ErOH in F-43m, no. 216 | HSE06 hybrid DFT | largest single-site spin moment (m_max): 2.942 μB
UPt in Cmcm, no. 63, +1.2% biaxial strain in the (001) plane | DFT-LDA (remark: doubtful: a label or description may not fit the structure that was computed) | largest single-site spin moment (m_max): 0.511 μB
sodium hexafluoroiridate(IV) in P-31m, no. 162, at 7.5 GPa | HISS | largest single-site spin moment (m_max): 0.647 μB
MgMn2Hg2Te5 in Cm, no. 8, spins alternating (010) planes | AM05 | largest single-site spin moment (m_max): 4.543 μB
CaLa2MnO6 in R-3, no. 148 | vdW-DF-cx | largest single-site spin moment (m_max): 2.588 μB
Mn3GaVSe8 in R3m, no. 160, +1% biaxial strain in the (0001) plane, other dimensions held | HSE06 hybrid DFT (remark: doubtful) | largest single-site spin moment (m_max): 3.551 μB
RbVS2O8 in C2/m | HSE06 hybrid DFT | largest single-site spin moment (m_max): 1.866 μB
FeWO4Cl in Pmmn, spins parallel | HSE06 hybrid DFT | largest single-site spin moment (m_max): 4.192 μB
CoPtF6 in R-3, no. 148 | DFT (PBEsol) | largest single-site spin moment (m_max): 2.603 μB
CrAl in Fd-3m, no. 227, -1.5% biaxial strain in the (110) plane | r2SCAN meta-GGA | largest single-site spin moment (m_max): 2.746 μB | orbital contribution to the magnetic moment of the most magnetic element: -0.011 μB | elastic strain energy: 5.472 meV per atom | average in-plane stress (tensile positive): -4.382 GPa
nickel oxide in R-3m, no. 166, +1.5% uniaxial strain along [1-100] | TM | largest single-site spin moment (m_max): 1.462 μB; vs expt.: unstrained NiO (rhombohedral, R-3m): ordered moment = 2 μB (for Ni, neutron diffraction)
ordered Ta0.5Nb0.5VO3 in R3, no. 146, spins ferromagnetic | HSE06 hybrid DFT | largest single-site spin moment (m_max): 2.394 μB
Cs2NaMnH6 in P-3m1, no. 164, +3% biaxial strain in the (0001) plane | AM05 | largest single-site spin moment (m_max): 1.598 μB | elastic strain energy: 3.100 meV per atom | average in-plane stress (tensile positive): 0.805 GPa
CrPO4 in Cmcm, at 15 GPa | DFT (PBEsol) (remark: doubtful: two programs disagree under PBEsol) | largest single-site spin moment (m_max): 2.771 μB; vs expt.: CrPO4 (β, CrVO4 type, Cmcm) at ambient pressure: ordered moment = 2.5 μB (for Cr, neutron diffraction)
Mn4HgO5 in I4/m, no. 87 | HSE06 hybrid DFT | largest single-site spin moment (m_max): 4.514 μB
MnTiCl6 in R-3, no. 148, +3.38% shear strain between [11-20] and [0001] | PBEsol+SOC | largest single-site spin moment (m_max): 4.371 μB | largest magnitude of the atomic orbital moment μL: 0.003 μB
Mg5Ni3O8 in R-3m, no. 166, spins up-up-down | B3LYP | largest single-site spin moment (m_max): 1.675 μB | energy relative to the FM-initialized state: 8.367 meV per Ni atom
potassium manganese chloride in Pm-3m, no. 221, at 4 GPa | PBEsol+SOC | largest single-site spin moment (m_max): 4.243 μB | largest magnitude of the atomic orbital moment μL: 0.005 μB; vs expt.: KMnCl3 (β, Pnma) at ambient pressure: ordered moment = 3.78 μB (for Mn, spiral magnetic structure)
Magnéli phase V8O15, +0.75% uniaxial strain along [010] | HSE06 hybrid DFT | largest single-site spin moment (m_max): 1.418 μB
MnV5B8 in C2, -1.5% biaxial strain in the (100) plane, other dimensions held | DFT (PBEsol) (remark: doubtful) | largest single-site spin moment (m_max): 0.000 μB
ReTe2Cl12 in P-1 | r²SCAN-L | largest single-site spin moment (m_max): 2.216 μB
MgV2O5 in Cmcm, +2.4% uniaxial strain along [001], other dimensions held | DFT (PBEsol) | largest single-site spin moment (m_max): 0.988 μB | elastic strain energy: 3.169 meV per atom | uniaxial stress (+ tensile, − compressive): 3.697 GPa
K2BaIrO4 in I-4m2, no. 119, -2% biaxial strain in the (001) plane | AK13 | largest single-site spin moment (m_max): 1.742 μB
MnPb4 in Fmmm, no. 69, +2% biaxial strain in the (001) plane, other dimensions held | r2SCAN meta-GGA (remark: not the ground state) | largest single-site spin moment (m_max): 3.992 μB | elastic strain energy: 6.805 meV per atom | average in-plane stress (tensile positive): 1.898 GPa